{"formula": "gadolinium molybdenum oxide (Gd4Mo4O11)", "sg": "No. 55", "xc": "r2SCAN+U", "distance to the next valence band of its spin [eV]": 0.01}
{"formula": "orthorhombic AlHoO3", "xc": "DFT-r2SCAN", "shear modulus [GPa]": 128, "Young's modulus [GPa]": 321, "Poisson ratio": 0.25, "density [g/cm³]": 7.92, "hydrostatic bulk modulus [GPa]": 216, "universal anisotropy index": 0.22}
{"formula": "C22H16CoN14S2", "sg": "No. 2", "xc": "r2SCAN+rVV10", "other spins edge below the valence band top [eV]": 0.62, "other spins edge above the conduction band bottom [eV]": 0.73}
{"formula": "Ac2CoFeO6", "sg": "P4/mmm", "xc": "r2SCAN+U", "distance to the next valence band of its spin [eV]": 0.00}
{"formula": "TaMnRuSi", "sg": "F-43m", "xc": "DFT-r2SCAN", "mean Bader charge (Ta) [e]": 1.24, "mean Bader charge (Mn) [e]": -0.09, "mean Bader charge (Ru) [e]": -1.12, "mean Bader charge (Si) [e]": -0.03}
{"formula": "Ca3Ag2Sn2P4", "sg": "P-3m1", "xc": "r2SCAN+rVV10", "volume [Å³/atom]": 23}
{"formula": "TaNiIrAl intermetallic", "sg": "No. 216", "xc": "DFT-r2SCAN", "net moment [μB/atom]": 0.2}
{"formula": "AuCuTe2Se2", "sg": "No. 13", "xc": "DFT-r2SCAN", "colour CIELAB (L*)": 76, "colour CIELAB (a*)": 0.00, "colour CIELAB (b*)": 5, "colour CIELAB (C*)": 5}
{"formula": "SrB2Cl8", "sg": "No. 15", "xc": "r2SCAN+rVV10", "mean electron mass [m_e]": 2.90}
{"formula": "CaAlTaO5", "sg": "P21/c", "xc": "r2SCAN+SOC", "r2SCAN gap with the coupling [eV]": 4.43}
{"formula": "radium strontium vanadium oxide (Ra2SrV2O8)", "sg": "No. 160", "xc": "DFT-r2SCAN", "energy of formation [eV/atom]": -3.1}
{"formula": "PbCsSbBr6", "sg": "No. 149", "xc": "r2SCAN+rVV10", "energy of formation [eV/atom]": -1.1}
{"formula": "Ca3ZnSn2", "sg": "Pnma", "xc": "DFT-r2SCAN", "energy of formation [eV/atom]": -0.6}
{"formula": "Hf4NbRh3", "sg": "Pmmm", "xc": "DFT-r2SCAN", "plasma frequency [eV]": 4.32, "rms Fermi velocity [×10⁵ m/s]": 4.78, "resistivity times mean free path [×10⁻¹⁶ Ω m²]": 13.3, "lowest plasma frequency [eV]": 2.98, "highest plasma frequency [eV]": 5.56, "resistivity times mean free path along best axis [×10⁻¹⁶ Ω m²]": 7.94}
{"formula": "BaHg2F6", "sg": "P-31m", "xc": "DFT-r2SCAN", "mean Bader charge (Ba) [e]": 1.76, "mean Bader charge (Hg) [e]": 1.32, "mean Bader charge (F) [e]": -0.73}
{"formula": "barium silver silicide (BaAgSi)", "sg": "No. 198", "xc": "DFT-r2SCAN", "volume [Å³/atom]": 27}